Compound, Space group, Case, Theory, Remark, Result
BiBr3, R-3, -, rVV10, -, harmonic mean of the directional hole effective masses 1.770 m0; modulus of rigidity (Hill average) 6.32 GPa; aggregate Young's modulus Y (VRH) 16.38 GPa; elastic constant C11 23.43 GPa; elastic constant C12 10.61 GPa
ordered Sn0.5Ge0.5Se, Pm, +0.75% uniaxial strain along [010], rev-vdW-DF2, doubtful, electron effective mass 0.24 m0
Pt6CdAl, P4/mmm, on the lattice of Pt6InAl, DFT-LDA, -, "near-Fermi-level density of states (DOS, window half-width ≈ 0.2 eV) 0.828 states/eV per atom"
Ta2V4FeIr, Pm, +0.5% uniaxial strain along [010], r2SCAN meta-GGA, -, maximum first-shell Ir–neighbour separation r_max 2.775 Å; mean strain normal to the load axis -0.112 %
LiScSe2, P3m1, -, DFT (PBEsol), -, harmonic mean of the directional hole effective masses 0.368 m0; elastic constant C11 93.53 GPa; elastic constant C12 27.73 GPa; elastic constant C13 23.68 GPa; elastic constant C33 76.55 GPa
Ba2BiBr, R-3m, -, AM05, -, calculated bandgap 0.9 eV
Hf2InP, P63/mmc, -, TPSS, -, "near-Fermi-level density of states (DOS, window half-width ≈ 0.2 eV) 0.292 states/eV per atom"
TiNbNi2Zn2, P-3m1, +1.5% biaxial strain in the (0001) plane, r2SCAN meta-GGA, -, calculated bandgap 0.0 eV